First-principles data

CuV$_3$ in Cmmm | PET-OMAD-S (machine-learned potential) | formation energy: 0.02 eV per atom